According to r²SCAN+rVV10//rev-vdW-DF2, the reaction MoCl5(g) + 13/2 SiH2Cl2(g) → MoSi2(s) + 9/2 SiCl4(g) + 13/2 H2(g) (remark: this method missed its lab check, putting depositions too far uphill) has a ΔE_rxn (electronic) of -5.21 eV, a reaction free energy at 200 °C with each gas at 1 bar of -6.38 eV, a reaction free energy at 300 °C with each gas at 1 bar of -6.57 eV and a reaction free energy at 400 °C with each gas at 1 bar of -6.77 eV. According to HSE06 (partly with r²SCAN force constants) + T-matrix and Boltzmann transport, a Feᵢ center in β-silicon nitride (RTA at 300 K, q = +1, S = 3/2, n_def = 1×10²⁰ cm⁻³, without phonon–carrier scattering) (remark: the same calculation in r2SCAN missed its lab check on dopants that give free carriers; the defect's scattering is probably a little low; leaves out scattering by the defect's spin or reorientation; this method makes the pure crystal's conductivity far too high) has a ν at 50% cumulative κL of 6.2 THz and a MFP below which phonons contribute 50% of the lattice thermal conductivity of 120 nm. At the rev-vdW-DF2 level, (CH3)3CNH adsorbed on Si-terminated Mo3Si(110) (remark: this method missed its lab check) shows a formation energy E_f with respect to gaseous CH₄, NH₃ and H₂ of 1.53 eV. At the transition-state theory on r²SCAN+rVV10 level, the etch step (*O)Si(OH)3 + HF(g) → *OH + SiF(OH)3(g) (HF breaking the last Si-O back bond; once the site has reacted with 1 H2O) on α-quartz SiO₂(0001) surface with 9.7 geminal OH groups per nm² (1.44 nm² surface cell) (remark: this method missed its lab check on barriers) shows a base-10 logarithm of the reaction rate in s⁻¹ per unoccupied site, starting from the gaseous reactant at 1 Torr and 25 °C of -10.2, a base-10 logarithm of the reaction rate in s⁻¹ per unoccupied site, starting from the gaseous reactant at 1 Torr and 250 °C of -4.9, a base-10 logarithm of the reaction rate in s⁻¹ per unoccupied site, starting from the gaseous reactant at 1 Torr and 600 °C of -2.0, a decadic logarithm of the barrier-crossing rate constant in s⁻¹ from the adsorbed state at 25 °C of -5.6, a decadic logarithm of the barrier-crossing rate constant in s⁻¹ from the adsorbed state at 250 °C of 1.9 and a decadic logarithm of the barrier-crossing rate constant in s⁻¹ from the adsorbed state at 600 °C of 5.8.